Computed values

formula; case; theory; remark; result
O3≡Si• dangling bond near the SiO2/Si0.75Ge0.25(001) interface, with the Si0.75Ge0.25 pseudomorphically strained to Si; 3.6 Å into the amorphous SiO2 from interface 2, total charge 0, reaction: Si• + HCl → Si-Cl + H; RPBE; "one path at one site in one model; the released atom ends up bonded, not free; an end point may not be fully relaxed; more than one step, with one saddle converged; not checked against measurements"; apparent activation energy relative to the separated neutral dangling bond and gas-phase HCl 0.60 eV
a Si dangling bond (backed by two C and one N) near the interface of nitrided SiO2 on 4H-SiC(11-20); 0.6 Å into the 4H-SiC from interface 1, total charge 0, reaction: Si• + HCl → Si-Cl + H; r2SCAN; "one path at one site in one model; not checked against measurements"; "apparent activation energy relative to the separated neutral dangling bond and gas-phase HCl 0.78 eV; E(separated products) − E(separated reactants) 0.07 eV"